Calculated properties

Task: estimate the HSE06 ΔSCF on r²SCAN+rVV10 geometries result for a C atom (in C16H36MgN4; bonded to 3 H and C; C-C 1.52 Å; one of 8 alike) of reacted bis(N,N'-diisopropylacetamidinato)magnesium (turned into C16H36MgN4 (with H2 from the slab, on O)) on α-cristobalite SiO2(101) surface with 4.9 single silanol groups per nm² (coverage 0.61 per nm²) (remark: its lab check passed, but had no case like this; other products may be lower).
Answer: C 1s XPS peak position on a binding-energy scale zeroed at the adsorbate-free surface's vacuum level and calibrated with one measured line 290.56 eV